V_O near the interfaces of an Al₂O₃/SiO₂ bilayer on Si(001), interface 4 (bottom Si(001) face against a-SiO₂), d = 0.9 Å into the SiO₂, site bonded to 2 Si atoms | TASK (remark: one site in one model; shallow levels aren't counted) | q for all E_F within the Si band gap 0.00 e
B on Si's site near the interface of SiO2 on Si(001) (model 3), 3.5 Å into the Si from interface 1 | HSE06 hybrid DFT (remark: one site in one model; shallow levels aren't counted) | q for all E_F within the Si band gap -1 e
B on Si's site with added H near the interface of HfO2 on Si(001), 3.1 Å into the Si from interface 1, the upper (001) face of Si against HfO2 | HISS (remark: one site in one model; shallow levels aren't counted; the passivant doesn't stay bonded at the defect; its depth differs with its charge) | q for all E_F within the Si band gap 0.00 e
interstitial O near the interface of Si4O5N2 on Si(001), 0.5 Å into the amorphous Si4O5N2 from interface 1, bonded to 2 Si at charge 0 | r2SCAN meta-GGA (remark: one site in one model; shallow levels aren't counted; the defect moves or rebonds away from this site) | q for all E_F within the Si band gap 0.00 e
O interstitial near the interfaces of a HfO₂/SiO₂/Si(110) gate stack, 4.0 Å into the amorphous HfO2 from interface 3, the second interface of SiO2 with HfO2, bonded to 2 Hf + 1 O at charge 0, bonded to 3 Hf at charge -2 | HISS (remark: one site in one model; shallow levels aren't counted; the defect moves or rebonds away from this site; its depth differs with its charge) | q for all E_F within the Si band gap -2 e
V_O near the interfaces of a Hf₀.₅Zr₀.₅O₂/SiO₂ bilayer on Si(001), 0.9 Angstrom into the amorphous SiO₂ layer from interface 2, the first SiO₂–Hf₀.₅Zr₀.₅O₂ interface, site bonded to 1 Si + 1 Zr | HSE06 hybrid DFT (remark: one site in one model; shallow levels aren't counted; includes a wider rearrangement of the stack) | q for all E_F within the Si band gap 2 e